First-principles data

HSE06 gives substitutional C on the B site next to substitutional Mg on the B site (CB–MgB) in cubic BN (most stable geometry for each charge state) (remark: not checked against measurements) a (+1/0) charge transition level above the VBM at -1.5% hydrostatic volume change of 0.084 eV, a (+1/0) charge transition level above the VBM at +1.5% hydrostatic volume change of 0.082 eV, a charge transition level ε(+1/0) relative to the VBM at -2% biaxial strain in the (001) plane, most favorable defect orientation of 0.016 eV, a thermodynamic transition level (+1/0) relative to the valence band maximum, uniaxial stress along [110] giving -1% strain, energetically preferred orientation of 0.045 eV and a thermodynamic transition level (+1/0) relative to the valence band maximum, uniaxial stress along [110] giving +1% strain, energetically preferred orientation of 0.035 eV.
rev-vdW-DF2//r2SCAN+rVV10 predicts that the reaction Sn(OH)3* + F* → Sn vacancy + SnF(OH)3(g) at a top Sn atom (originally bonded to 6 F) on SnF4 surface with (001) orientation (1.65 nm² surface cell) (remark: not checked against measurements) has an energy cost of releasing the etch product from the surface into the gas phase of 4.30 eV.
PBEsol ΔSCF on r2SCAN+rVV10 geometries predicts that a surface Co atom (bonded to 9 Co, and to N of the adsorbate; 0.2 Å above the adsorbate-free surface's top heavy atom; one of 3 alike) beside adsorbed atomic N on adsorbate-free Co(0001) (1.19 nm⁻² coverage) (remark: its calibration, in a metal, may not carry over; about the mean of a spin-split line) has a Co 2p3/2 binding energy (referenced to the Fermi level, calibrated to one measured line) of 778.38 eV.
PBEsol ΔSCF on r2SCAN+rVV10 geometries predicts that an F atom (in F4W; bonded to W; one of 4 alike) of the adsorbed product of the step O-H* + O-WF5* → (O)2WF4* + HF (earlier: WF6 binds at O-H and loses F as HF) on hydroxyl-covered (0001) face of alpha-Al2O3 bearing 15.3 bridged OH groups per square nanometre (0.73 nm⁻² coverage) (remark: its lab check passed, but had no case like this; the product may have lower forms) has a BE(F 1s) relative to E_vac of the surface prior to adsorption (single-line experimental calibration) of 688.82 eV.
PBEsol predicts that the band of the symmetric Zn-F stretch of F bonded to three Zn (6 modes per cell) on fluorinated wurtzite ZnO(0001), with 5.6 bridging F per nm² (cell area 1.1 nm²) (remark: not checked against measurements; the slab has an unscreened polarization field; less sure, as it couples to atoms that were held) has an absolute IR intensity A per cell (E-field perpendicular to the surface) of 82 km/mol.
r2SCAN predicts that an extra O atom in amorphous Ru50Zr50 (in one cell, at the highest saddle of the easiest endless path, with nearby atoms Zr 2.04, Zr 2.04, Ru 2.06 Å away) (remark: a learned potential made the glass) has an ω_im of O in the fixed host, lowest of three modes of 214 1/cm, a frozen-host O vibrational frequency ν_2 (second of three in ascending order) of 464 1/cm and a highest of the three O vibrational frequencies with host atoms fixed of 571 1/cm.
DD-PBE0 on HSE06 geometries predicts that S on O's site next to Zr on Si's site in α-quartz SiO2 (space group P3221) (charge +3, spin 1/2, about C1 symmetry, nucleus: O with 1 Si at 1.66 Å and 1 Zr at 1.88 Å, 2.92 Å from the atom with the most spin) has an a_iso(¹⁷O) of -8.06 MHz, an anisotropic ¹⁷O hyperfine coupling constant b (A∥ = a + 2b) of -2.39 MHz, an eQV_zz/h at the ¹⁷O nucleus of -2.91 MHz and a spin-up minus spin-down electron count in the atom's Voronoi cell of 0.020 electrons.
PBEsol predicts that Mg at the Σ19 (331)[1-10] symmetric tilt grain boundary in fcc Cu (0.9 solute atoms per nm²) (remark: the same calculation in r2SCAN missed its lab check) has an energy change on moving the solute from its most stable bulk Cu site to the most stable segregation site (negative if bound) of -0.37 eV.
r2SCAN+rVV10 predicts that the reaction As(CH3)3(g) → As(CH3)2* + CH3* (dissociative adsorption; As(CH3)2 goes to the P atom and CH3 to the In atom) at two bonded surface atoms (bare In and bare P) on bare (110) face of InP (1.47 nm² supercell) (remark: so low a frequency is only rough) has a lower limit for the imaginary reaction-coordinate frequency of the activated complex of 184 1/cm.
optB88-vdW//rev-vdW-DF2 gives the reaction Ni(CH2CHCH2)(Cp)* → Ni(cyclo[CCHCHCHCH])(CH2CHCH2)* + H* on Ni/Si-terminated NiSi(111) precovered with 4.3 I per nm² (1.16 nm² cell) (remark: the same calculation in rev-vdW-DF2 missed its lab check on clean surfaces' barriers; the layer rearranges into a higher form than its reference, and a lower one may exist; the barrier may be too high, as the path starts above the reactants' lowest state) an E_TS − E_IS, with the adsorbed reactant as initial state of 0.99 eV.
r2SCAN on r2SCAN+rVV10 geometries predicts that a surface Al atom (bonded to F and 3 N; 1.7 Å below the adsorbate-free surface's top heavy atom) beside intact adsorbed BCl3 on F/AlN(0001) at θ = 0.75 F per surface Al (1.00 nm⁻² coverage) (remark: the slab has an unscreened polarization field; a bond of the surface opens) has a Bader charge on Al in the ground state of 2.43 e and a QTAIM charge of Al in the presence of the core hole, including the hole's charge of 2.77 e.
r2SCAN+rVV10 gives Gd-doped antipolar orthorhombic Pbca HfO2 with 6.25% Gd on the cation sites and 1.56% charge-compensating O vacancies on the O sites (epitaxially strained to the (111) plane of the polar phase at +1% biaxial strain, in its own lowest-energy orientation, single Hf30Gd2O63 SQS) a crystal volume per cation-sublattice site of 33.86 Å³ and a (σ_xx + σ_yy)/2 with z along the plane normal, tensile positive of 4.1 GPa.
r2SCAN with HSE06 band edges gives a Mn interstitial (Mn_i) in Aurivillius-phase SrBi2Ta2O9 (space group No. 36) (under the most favourable growth conditions for the dopant, Δμ_Mn = -2.02 eV relative to the elemental phase) (remark: a lower state may be missing; not checked against measurements) a ΔH_f (E_F = E_VBM + E_g/2) of -0.32 eV.
r2SCAN on r2SCAN+rVV10 geometries gives the reaction Si-O + CH3OH → Si-OCH3 + H-O of one molecule with one Si-O bond in organosilicate glass (SiCOH) with CH3/Si = 1 (Si22C22O33H66 model) (single typical site: bond length 1.62 Å, Si under attack with 3 O and 1 C neighbors, departing O with 2 Si neighbors and a bond angle of 132°) (remark: the same calculation in r2SCAN+rVV10 missed its lab check on reaction energies; the glass is a bond-switching model) a ΔE_r with respect to the isolated gas molecule and the empty glass host (exothermic if < 0) of 0.58 eV.
r2SCAN gives SiC (space group No. 216) (compressive loading in the [100] direction, uniaxial stress state) a Si-C bond length (most elongated or least shortened bond) under a compressive strain of 22% of 1.861 Å, a Si-C bond length (most elongated or least shortened bond) under a compressive strain of 24% of 1.862 Å, a Si-C bond length (most elongated or least shortened bond) under a compressive strain of 26% of 1.866 Å, a Si-C bond length (most elongated or least shortened bond) under a compressive strain of 28% of 1.871 Å and a Si-C bond length (most elongated or least shortened bond) under a compressive strain of 30% of 1.874 Å.
r2SCAN+rVV10 predicts that a single Pt adatom on Ir(100) has a shortest distance to an Ir atom at the transition state of the lowest-barrier hop of 2.43 Å, a height above the topmost atom of the clean surface at the saddle point of the lowest-barrier hop of 1.97 Å, a Bader charge at the saddle point for the most favorable hop of -0.18 e and an adatom local spin magnetic moment, magnitude, by Hirshfeld analysis at the saddle of the minimum-barrier hop of 0.00 Bohr magnetons.
r2SCAN on r2SCAN+rVV10 geometries gives one Xe atom in amorphous TiSi2O6 (at one cell's lowest site, centred 3.06 Å from the nearest atom of the undisturbed glass, closest contact Xe to O 3.22 Å) (remark: not checked against measurements; a learned potential made the glass) an E_sol (vs. free gas, < 0 if bound) of 0.12 eV.
rev-vdW-DF2 predicts that Cl in-diffusion at Si-terminated tetragonal MoSi2(112) (Cl at 1.2 at./nm², from its strongest binding site on the surface to its strongest within 2.15 Å below it) (remark: not checked against measurements; a lower route may have been missed; the saddle leads to a state with a displaced host atom) has an effective barrier for the overall process, ZPE not included of 8.20 eV.
r2SCAN+rVV10 gives a surface Hf atom (bonded to 6 O, and to I of the adsorbate; 3.2 Å below the adsorbate-free surface's top heavy atom) beside reacted SiI4 (split into I3Si (on O) and I (on Hf)) on OH-terminated amorphous HfO2 (6.7 OH nm⁻²) (0.84 nm⁻² coverage) (remark: one small patch, and a learned potential made the glass; other products may be lower) a minimum bond distance r_min(Hf–O) of 2.01 Å, a longest Hf-O bond distance of 2.42 Å and a length of the Hf-I bond to the adsorbed species of 3.18 Å.
HISS gives V_O–H complex near the a-La2O3/a-SiO2 interface (at a depth of 0.3 Å in amorphous SiO2 from interface 1) (remark: one site in one model; a metastable level in HSE06; includes a wider rearrangement of the stack; its depth differs with its charge; the same calculation in HSE06 missed its lab check) a defect level (0/-1) above E_V of a-La2O3 of 4.07 eV.
optB86b-vdW on r2SCAN geometries predicts that Co on Si's site in RhSi (space group Pnma) (remark: not checked against measurements) has a heat of solution of cobalt (references: bulk Co and bulk Si) of 2.97 eV.
TASK gives an N vacancy near the interface of SiO2 on Si3N4 (model 2) (3-coordinated site (all Si) in amorphous Si3N4, 1.2 Å away from interface 2) (remark: one site in one model; shallow levels aren't counted; the defect moves or rebonds away from this site) an energetically favored charge state with the Fermi level at the top of the valence band of amorphous Si3N4 of 1 e and a q at E_F = E_CBM of amorphous Si3N4 of -1 e.
r2SCAN gives Cu substituting for Si at the coincidence interface of B20 CoSi(001) with O-terminated α-quartz SiO2(0001) (substituting for Si 1.2 Å from the interface plane, one solute atom per 1.54 nm², matched at 8:7 surface cells, rotated by 0°, SiO2 strained by 2.9% and 1.8%) (remark: not checked against measurements; an idealized interface, with no sites tried inside the SiO2; the partner has distorted; r2SCAN probably overstates its magnetism; the host has moments that may be an artifact; the interface was relaxed in a higher electronic state) an E_seg vs. substitutional solute in bulk CoSi (E_seg < 0: segregation favored) of -0.81 eV.
r2SCAN ΔSCF predicts that an O atom (neighbours Zn at 1.98 Å (which has 4 O), Zn at 2.04 Å (4 O), Zn at 2.06 Å (4 O), In at 2.17 Å (6 O)) in non-crystalline In-Zn oxide of metal composition In:Zn = 1:2 (undefected host, quenched structure no. 7) (remark: not checked against measurements; a learned potential made the glass) has an E_B(O 1s) − ⟨E_B(O 1s, defect-free film)⟩ of 0.17 eV.